Task: estimate the r²SCAN result for SmRe2 (space group P63/mmc, no. 194).
Answer: average Bader volume per Sm atom 16.6 Å3 and average Bader volume per Re atom 20.3 Å3

Q: What does r2SCAN+rVV10 give for MgSeO3·6H2O (space group R3, no. 146)?
A: The average Bader volume per Mg atom is 4.7 Å3, the average Bader volume per H atom is 1.6 Å3, the average Bader volume per Se atom is 17.1 Å3 and the average Bader volume per O atom is 17.4 Å3.

Task: estimate the r2SCAN+rVV10 result for AgHBr (space group Fmmm, no. 69).
Answer: average Bader volume per Ag atom 20.6 Å3, average Bader volume per H atom 9.8 Å3 and average Bader volume per Br atom 33.9 Å3

Q: What does r²SCAN give for BaGe2 (space group P-3m1, no. 164)?
A: The average Bader volume per Ba atom is 28.2 Å3 and the average Bader volume per Ge atom is 27.8 Å3.

Q: What does r2SCAN+rVV10 give for Tl2BaGeBr6 (space group P21/c, no. 14)?
A: The average Bader volume per Tl atom is 31.7 Å3, the average Bader volume per Ba atom is 27.8 Å3, the average Bader volume per Ge atom is 17.5 Å3 and the average Bader volume per Br atom is 38.8 Å3.

Task: estimate the r²SCAN result for La6N3S4Cl (space group Pnma, no. 62).
Answer: average Bader volume per La atom 21.6 Å3, average Bader volume per N atom 18.7 Å3, average Bader volume per S atom 30.3 Å3 and average Bader volume per Cl atom 26.7 Å3

Q: What does r2SCAN+rVV10 give for NaNpTeSe (space group R3m)?
A: The average Bader volume per Na atom is 9.9 Å3, the average Bader volume per Np atom is 23.0 Å3, the average Bader volume per Te atom is 46.5 Å3 and the average Bader volume per Se atom is 39.0 Å3.

Task: estimate the r²SCAN result for ScRu3B4 (space group Cmcm).
Answer: average Bader volume per Sc atom 9.6 Å3, average Bader volume per Ru atom 14.4 Å3 and average Bader volume per B atom 7.8 Å3